First-principles data

According to r2SCAN ΔSCF on r2SCAN+rVV10 geometries, an O atom (bonded to 2 Si of the surface; one of 3 alike) of reacted O3 (split into 3 × O (on Si)) on buckled-dimer Si$_{0.5}$Ge$_{0.5}$(100)p(2×2) surface without adsorbates (surface concentration Γ = 0.82 nm⁻²) (remark: not checked against measurements; one random arrangement of the alloy; other products may be lower) has a ΔBE(O 1s) vs. O bonded to O in O$_3$(g) of -5.66 eV, an initial-state component of the O 1s binding-energy shift with respect to O bonded to one other O in the free O$_3$ molecule of -2.60 eV and a screening contribution to the O 1s binding energy shift vs. O bonded to O in gaseous O$_3$ of -3.06 eV.
According to HSE06 ΔSCF on r2SCAN geometries, Na on Sn's site next to interstitial H in α-SnO (P4/nmm) (charge 0, atom: O with 1 H at 0.99 Å, 2 Sn at 2.20 to 2.26 Å and 1 Na at 2.26 Å, 1.0 Å from the defect) (remark: such values missed their lab check) has an O 1s binding energy shift with respect to the pristine bulk of 1.30 eV.
At the r2SCAN ΔSCF on HSE06 geometries level, an O atom (bonded to 1 Al at 1.81 Å and 2 Ga at 1.89 to 1.95 Å; 0.5 Å into the amorphous Al2O3 from the interface) in a stack of Al$_2$O$_3$/Ga-terminated GaSb(001) (remark: atoms' shifts narrowly missed their lab check; one small model of the interface) shows an O 1s binding energy shift relative to the average inside the amorphous Al$_2$O$_3$ of -0.87 eV.
According to PBEsol ΔSCF on HSE06 geometries, an O atom (bonded to 2 Si at 1.62 to 1.64 Å with an angle of 127°; 2.3 Å from the defect's centre; 2.3 Å into the amorphous SiO2 from the interface) at an O vacancy (charge 0; 0.6 Å into the amorphous SiO2 from the interface) in a stack of SiO$_2$/Si$_{0.75}$Ge$_{0.25}$(110) strained to Si (remark: atoms' shifts narrowly missed their lab check; one small model of the interface) has an E$_B$(O 1s, with defect) − E$_B$(O 1s, same atom without defect) of -0.20 eV, an initial-state component of the O 1s CLS vs. the same atom in the defect-free cell of 0.16 eV and a final-state relaxation contribution to the O 1s BE shift vs. the same atom with no defect of -0.36 eV.
According to r2SCAN ΔSCF, an O atom (neighbours Ga at 1.81 Å (which has 4 O), Ga at 1.82 Å (4 O), Zn at 2.03 Å (5 O)) in non-crystalline Ga-Zn oxide of metal composition Ga:Zn = 1:1 (quenched sample no. 5, free of defects) (remark: not checked against measurements; a learned potential made the glass) has an O 1s core-level shift (CLS) from the mean O binding energy in the pristine film of 0.00 eV.
At the r2SCAN ΔSCF level, an O atom (neighbours Ga at 1.87 Å (which has 4 O), In at 2.13 Å (6 O), In at 2.35 Å (6 O), In at 2.43 Å (5 O)) in amorphous In-Ga-Zn oxide (In:Ga:Zn = 5:1:6) (defect-free, quenched sample 7) (remark: not checked against measurements; a learned potential made the glass) shows an O 1s core-level shift (CLS) from the mean O binding energy in the pristine film of 0.15 eV.
According to r2SCAN ΔSCF on r2SCAN+rVV10 geometries, an O atom (in NO; bonded to N) of reacted NO (inserted into a surface Si-Si bond) on H-covered Si(100)-p(2×1) with all dimers doubly occupied (one H per dimer Si) (surface concentration Γ = 0.85 nm⁻²) (remark: not checked against measurements; other products may be lower; less sure, as electrons probably drifted into a level that the hole pulls down; about the mean of a spin-split line) has a XPS chemical shift of O 1s vs. O bonded to 2 H in H$_2$O(g) of -5.03 eV and a final-state relaxation contribution to the O 1s chemical shift from oxygen bonded to 2 hydrogen atoms in the free H$_2$O molecule of -5.53 eV.
At the r2SCAN ΔSCF on r2SCAN+rVV10 geometries level, an O atom (in C7H12HfNO; bonded to H and Hf, and to Hf of the surface) of the adsorbed product of the step O-Hf(C5H5)(NMe2)2* + H2O → O-Hf(C5H5)(NMe2)(OH)* + HNMe2 (earlier: HfCp(NMe2)3 binds at O-H and loses NMe2 as HNMe2) on a-HfO$_2$ (6.7 OH/nm²) (surface concentration Γ = 0.84 nm⁻²) (remark: not checked against measurements; one small patch, and a learned potential made the glass; the product may have lower forms) shows a XPS chemical shift of O 1s vs. O bonded to 2 H in H$_2$O(g) of -3.54 eV, an O 1s XPS shift due to initial-state effects, relative to O with 2 bonded H neighbors in H$_2$O vapor of -0.33 eV and a final-state relaxation contribution to the O 1s chemical shift from oxygen bonded to 2 hydrogen atoms in the free H$_2$O molecule of -3.21 eV.
At the PBEsol ΔSCF on HSE06 geometries level, an O atom (bonded to 1 Ga at 1.98 Å and 3 Hf at 2.19 to 2.35 Å; 2.2 Å from the defect's centre; 1.4 Å into the amorphous HfO2 from the interface) at an O vacancy (charge +2; 2.0 Å into the amorphous HfO2 from the interface) in a stack of all-amorphous HfO$_2$-on-InGa$_3$Zn$_2$O$_8$ stack (remark: atoms' shifts narrowly missed their lab check; one small model of the interface) shows an E$_B$(O 1s, with defect) − E$_B$(O 1s, same atom without defect) of 0.27 eV, an initial-state component of the O 1s CLS vs. the same atom in the defect-free cell of 0.43 eV and a final-state relaxation contribution to the O 1s BE shift vs. the same atom with no defect of -0.16 eV.
At the LAK ΔSCF on r2SCAN geometries level, an O atom (bonded to 2 W at 2.03 to 2.45 Å and 2 Hf at 2.12 to 2.35 Å; 2.4 Å from the defect's centre; 1.7 Å into the orthorhombic Hf0.5Zr0.5O2 from the electrode's outer plane that the polarization points away from) at interstitial H (0.9 Å outside the electrode's outer plane that the polarization points away from) in a stack of W(001)/o-Hf$_{0.5}$Zr$_{0.5}$O$_2$/W(001) capacitor with an excess of 6.0 O/nm² (remark: atoms' shifts narrowly missed their lab check; one small model of the interface; the stack has a lower, rebuilt form; the shift's zero is unsure by a few tenths of an eV) shows an O 1s core-level binding energy shift, referenced to the mean line 3 to 5.5 Å from the metal in orthorhombic Hf$_{0.5}$Zr$_{0.5}$O$_2$ without the defect of -0.72 eV.
At the PBEsol ΔSCF on r2SCAN+rVV10 geometries level, an O atom (in HO2; bonded to H and O, and to In of the surface) of the adsorbed product of the step OH* + H2O2 → OOH* + H2O on hydroxylated cubic bixbyite In$_2$O$_3$(111) (3.4 bridging OH/nm²) (surface concentration Γ = 0.56 nm⁻²) (remark: not checked against measurements; the product may have lower forms; less sure, as electrons probably drifted into a level that the hole pulls down) shows an O 1s XPS chemical shift vs. O bonded to both H and O in the free H$_2$O$_2$ molecule of -2.77 eV.
At the RPBE ΔSCF on r2SCAN+rVV10 geometries level, an O atom (bonded to C, and to Al of the surface) of intact adsorbed HCOOH on clean (111) surface of aluminum (surface concentration Γ = 0.91 nm⁻²) (remark: not checked against measurements) shows an O 1s binding energy shift relative to O bonded to C in gas-phase HCOOH (work function of the adsorbate-free surface added) of -3.74 eV.
At the r2SCAN ΔSCF level, Li substituting for Mg ($\mathrm{Li_{Mg}}$) in rock salt magnesium oxide (charge -1, atom: O with 5 Mg at 2.04 to 2.07 Å and 1 Li at 2.16 Å, 2.2 Å from the defect) (remark: such values missed their lab check) shows an O 1s binding energy shift with respect to the pristine bulk of -0.76 eV, an initial-state contribution to the O 1s core-level shift relative to the perfect crystal of -0.78 eV and a final-state contribution to the O 1s core-level shift relative to the perfect crystal of 0.02 eV.
At the r2SCAN ΔSCF on HSE06 geometries level, an O atom (bonded to 3 Al at 1.70 to 1.93 Å; 5.0 Å from the defect's centre; 5.2 Å into the amorphous Al2O3 from the interface) at an O vacancy (charge 0; 0.8 Å into the amorphous Al2O3 from the interface) in a stack of Al$_2$O$_3$-covered, cation-terminated In$_{0.5}$Ga$_{0.5}$As(001) (remark: atoms' shifts narrowly missed their lab check; one small model of the interface; the alloy is an ordered stand-in; atoms move off their sites) shows an O 1s binding energy shift relative to the average inside the defect-free amorphous Al$_2$O$_3$ of -0.26 eV.
At the r2SCAN ΔSCF level, an O atom (bonded to 3 Hf at 1.98 to 2.13 Å; 3.4 Å from the defect's centre; 4.3 Å into the monoclinic HfO2(001) from the electrode's outer plane) at Nb on Hf's site (2.2 Å into the monoclinic HfO2(001) from the electrode's outer plane) in a stack of m-HfO$_2$(001) between two Ti$_3$AlC(001) contacts (remark: atoms' shifts narrowly missed their lab check; one small model of the interface; the stack's own moments are left out; the shift's zero is unsure by a few tenths of an eV) shows an O 1s BE shift (zero at the mean line of defect-free monoclinic HfO$_2$(001), 3–5.5 Å from the metal) of -0.62 eV.
According to HSE06 ΔSCF on r2SCAN geometries, an O atom (neighbours Ga at 1.88 Å (which has 4 O), Ga at 1.90 Å (4 O), Ga at 1.91 Å (4 O); 2.08 Å from the defect) at an O vacancy (charge +2; the missing O was bonded to 3 Ga; nearest metals Ga at 2.0 Å, Ga at 2.1 Å, Ga at 2.2 Å, In at 3.2 Å and Ga at 3.7 Å) in amorphous In-Ga oxide (In:Ga = 1:2) (remark: not checked against measurements; a learned potential made the glass; includes a lasting rearrangement of the glass; without the cell's charged background, about 0.2 eV higher per unit of positive charge) has an O 1s core-level shift (CLS) from the mean O binding energy in the pristine film of 1.17 eV.
At the LAK ΔSCF on r2SCAN geometries level, an O atom (neighbours Ga at 1.83 Å (which has 4 O), In at 2.10 Å (5 O), In at 2.16 Å (5 O)) in amorphous oxide with a metal composition of In:Ga:Zn = 1:2:1 (quenched sample no. 7, free of defects) (remark: not checked against measurements; a learned potential made the glass) shows an O 1s core-level shift (CLS) from the mean O binding energy in the pristine film of -0.19 eV.
According to r2SCAN ΔSCF, the As-vacancy pair ($\mathrm{As_{Ge}}$–$\mathrm{V_{O}}$) in rutile germanium dioxide (charge -1, atom: O with 2 Ge at 1.85 to 1.86 Å and 1 As at 2.01 Å, 2.0 Å from the defect) (remark: such values missed their lab check) has an O 1s binding energy shift with respect to the pristine bulk of -0.94 eV, an initial-state contribution to the O 1s core-level shift relative to the perfect crystal of -0.69 eV and a final-state contribution to the O 1s core-level shift relative to the perfect crystal of -0.25 eV.
At the r2SCAN ΔSCF level, the Zr-O pair ($\mathrm{Zr_{Ga}}$–$\mathrm{O_{i}}$) in monoclinic gallium oxide (charge +1, on the Ga site with 6 O at 1.94 to 2.07 Å and the O site with 3 Ga at 1.84 to 1.94 Å, atom: O with 1 O at 1.53 Å, 1 Ga at 2.05 Å and 1 Zr at 2.12 Å, part of the defect) (remark: such values missed their lab check) shows an O 1s core-level shift with respect to the site-averaged pristine bulk value of 1.88 eV, an O 1s initial-state CLS vs. site-averaged O in the defect-free host of 2.28 eV and a final-state term of the O 1s CLS (referenced to the mean of all O sites in the defect-free bulk) of -0.40 eV.
According to r2SCAN ΔSCF, the O atom (of those within 4 Å) whose 1s level changes most at an O vacancy (charge 0) in non-crystalline Ga-Zn oxide of metal composition Ga:Zn = 2:1 (remark: not checked against measurements; a learned potential made the glass; some sites include a lasting rearrangement of the glass) has an average O 1s binding energy shift of 32 sites with respect to the O average in the defect-free film of -0.15 eV, a ΔBE(O 1s) relative to the O mean in the defect-free film (min of 32 sites) of -1.33 eV, an O 1s binding energy minus its mean over O atoms in the defect-free film, highest of 32 sites of 0.84 eV, a 1σ spread of the O 1s core-level binding-energy shift over 32 sites of 0.53 eV, an average O 1s BE shift for the 11 sites with 2 Ga and 1 Zn nearest neighbors (vs. the O mean in the defect-free film) of -0.29 eV and a mean shift in O 1s core-electron binding energy (ΔCEBE) across the 13 sites whose first coordination shell is 3 Ga, measured from the O average in the defect-free film of 0.05 eV.
At the LAK ΔSCF on r2SCAN geometries level, the O atom (of those within 4 Å) whose 1s level changes most at an O vacancy holding one H (charge -1; with two electrons trapped on metals) in non-crystalline In-Zn oxide of metal composition In:Zn = 2:1 (remark: not checked against measurements; a learned potential made the glass; without the cell's charged background, about 0.2 eV higher per unit of positive charge; most sites may ionize in a larger cell; some sites aren't minima in HSE06; some sites include a lasting rearrangement of the glass; most sites are probably less stable than at charge +1) shows a mean shift in O 1s core-electron binding energy (ΔCEBE) across the 5 sites whose first coordination shell is 4 In, measured from the O average in the defect-free film of -0.01 eV.
At the r2SCAN ΔSCF on HSE06 geometries level, an O atom (bonded to 4 Hf at 2.00 to 2.37 Å; 2.2 Å from the defect's centre; 2.2 Å into the amorphous HfO2 from the interface) at an O vacancy (charge 0; 0.5 Å into the amorphous HfO2 from the interface) in a stack of all-amorphous HfO$_2$-on-Al$_2$O$_3$ stack (remark: atoms' shifts narrowly missed their lab check; one small model of the interface) shows an O 1s binding energy shift relative to the average inside the defect-free amorphous HfO$_2$ of 0.81 eV.
According to r2SCAN ΔSCF, an O atom (bonded to 1 Hf at 2.06 Å and 3 W at 2.08 to 2.19 Å; 2.9 Å from the defect's centre; 1.3 Å outside the electrode's outer plane) at C on O's site (1.5 Å outside the electrode's outer plane) in a stack of W(110)/m-HfO$_2$(010)/W(110) (+5.6 O/nm²) (remark: atoms' shifts narrowly missed their lab check; one small model of the interface) has an E$_B$(O 1s, with defect) − E$_B$(O 1s, same atom without defect) of 0.11 eV.
At the HSE06 ΔSCF on r2SCAN geometries level, an O atom (neighbours Ga at 1.85 Å (which has 4 O), Ga at 1.89 Å (4 O), In at 2.13 Å (5 O); 2.38 Å from the defect) at an O vacancy (charge +2; the missing O was bonded to 1 In and 2 Ga; nearest metals Ga at 1.9 Å, In at 2.2 Å, Ga at 2.3 Å, Ga at 3.2 Å and Ga at 3.3 Å) in non-crystalline In-Ga oxide of metal composition In:Ga = 1:5 (remark: not checked against measurements; a learned potential made the glass; without the cell's charged background, about 0.2 eV higher per unit of positive charge) shows an O 1s core-level shift (CLS) from the mean O binding energy in the pristine film of 0.54 eV.
According to PBEsol ΔSCF on r2SCAN+rVV10 geometries, an O atom (bonded to C, and to Si of the surface) of intact adsorbed HCOOH on bare β-Si3N4(0001) (coverage 0.67 per nm²) (remark: not checked against measurements; the surface is metastable, as it has a lower form; at best metastable, as a reacted form is lower) has an O 1s BE shift (reference: O attached to C in HCOOH vapor) of -1.40 eV.
At the PBEsol ΔSCF on r2SCAN+rVV10 geometries level, an O atom (in C5MoO5; bonded to C; one of 5 alike) of reacted Mo(CO)6 (split into C5MoO5 (on O) and CO (on W)) on W(110) with half a monolayer of O adsorbed at three-fold hollows in a (2×1) pattern (surface concentration Γ = 0.88 nm⁻²) (remark: not checked against measurements; other products may be lower) shows a core-level shift (CLS) of O 1s, after addition of the surface's pre-adsorption work function, with respect to O bound to C in the free hexacarbonylmolybdenum(0) molecule of -2.14 eV.
At the HSE06 ΔSCF on r2SCAN geometries level, an O atom (neighbours Ga at 1.83 Å (which has 4 O), Zn at 1.91 Å (4 O), Ga at 1.91 Å (5 O)) in non-crystalline Ga-Zn oxide of metal composition Ga:Zn = 5:1 (quenched sample no. 3, free of defects) (remark: not checked against measurements; a learned potential made the glass) shows an O 1s core-level shift (CLS) from the mean O binding energy in the pristine film of -0.31 eV.
At the HSE06 ΔSCF level, an O atom (bonded to 2 Si at 1.62 to 1.69 Å with an angle of 154°; 2.2 Å from the defect's centre; 1.9 Å into the Si from the interface) at a Si vacancy (charge -1; spin moment 1 μB; 2.1 Å into the Si from the interface) in a stack of SiO$_2$ on Si(001) under 1.5% biaxial tensile strain (remark: atoms' shifts narrowly missed their lab check; one small model of the interface; the mean of any spin-split line; atoms move off their sites; includes this model's interface dipole) shows an O 1s binding energy shift relative to the average inside the defect-free amorphous SiO$_2$ of -2.43 eV.
At the r2SCAN ΔSCF level, an O atom (of a hydroxyl; neighbours In at 2.11 Å (which has 6 O), In at 2.25 Å (5 O), In at 2.26 Å (6 O); H at 0.982 Å; 0.98 Å from the defect) at interstitial H (charge -1; as a hydroxyl; nearest metals Zn at 2.2 Å, In at 2.3 Å, In at 2.6 Å, In at 2.8 Å and In at 3.4 Å) in non-crystalline In-Zn oxide of metal composition In:Zn = 5:1 (remark: a learned potential made the glass; it may ionize in a larger cell; metals trap two of the electrons, and in HSE06 such forms are almost never as stable as charge +1; without the cell's charged background, about 0.2 eV higher per unit of positive charge) shows an O 1s core-level shift (CLS) from the mean O binding energy in the pristine film of 1.41 eV.
According to r2SCAN ΔSCF on r2SCAN+rVV10 geometries, an O atom (bonded to H and C, and to 2 Ta of the surface) of intact adsorbed iPrOH on clean (110) surface of tantalum (surface concentration Γ = 0.81 nm⁻²) (remark: not checked against measurements; at best metastable, as a reacted form is lower) has a core-level O 1s binding-energy shift (relative to O bonded to H and C in gaseous iPrOH, after adding the adsorbate-free surface's work function) of 0.04 eV, an initial-state part of the O 1s shift (relative to O bonded to H and C in gaseous iPrOH, after adding the adsorbate-free surface's work function) of 3.68 eV and a final-state (screening) part of the O 1s shift (relative to O bonded to H and C in gaseous iPrOH, after adding the adsorbate-free surface's work function) of -3.64 eV.
According to HSE06 ΔSCF on r2SCAN geometries, an O atom (of a hydroxyl; neighbours Zn at 1.94 Å (which has 4 O), Zn at 2.08 Å (4 O); H at 0.971 Å; 0.97 Å from the defect) at an O vacancy holding two H (charge +2; as one H on metal and a hydroxyl; the missing O was bonded to 4 In; nearest metals In at 2.2 Å, In at 2.2 Å, In at 2.5 Å, Zn at 3.0 Å and In at 3.1 Å) in amorphous oxide with a metal composition of In:Ga:Zn = 2:1:3 (remark: a learned potential made the glass; includes a lasting rearrangement of the glass; without the cell's charged background, about 0.2 eV higher per unit of positive charge) has an O 1s core-level shift (CLS) from the mean O binding energy in the pristine film of 1.16 eV.
According to PBEsol ΔSCF on HSE06 geometries, an O atom (bonded to 3 Hf at 2.01 to 2.15 Å; 1.7 Å from the defect's centre; 0.8 Å into the amorphous HfO2 from the SiO2/HfO2 interface nearest the channel's upper face) at an O vacancy (charge +2; 0.6 Å into the amorphous SiO2 from the SiO2/HfO2 interface nearest the channel's upper face) in a stack of HfO$_2$/SiO$_2$ bilayer on (110) silicon (remark: atoms' shifts narrowly missed their lab check; one small model of the interface; includes a wider rearrangement of the stack; a final state kept from drawing electrons into an empty level; includes this model's interface dipole) has an O 1s XPS peak shift on the binding-energy scale, measured from the mean position inside the defect-free amorphous SiO$_2$ covering the top of the channel of -0.62 eV, an initial-state term of the O 1s binding-energy shift relative to the average line in the amorphous SiO$_2$ on the channel's top face without the defect of 0.43 eV and a screening part of the O 1s core-level binding-energy shift vs. the average line in defect-free a-SiO$_2$ on the channel's upper face of -1.05 eV.